{"formula": "SnGe5Se3Te3", "sg": "Cm, monoclinic", "xc": "MACE-MPA-0 (machine-learned potential)", "bulk elastic modulus [GPa]": 27}
{"formula": "In3Cu2RhMg3", "sg": "P-62m, hexagonal", "xc": "MACE-MPA-0 (machine-learned potential)", "formation energy per atom [eV per atom]": -0.18}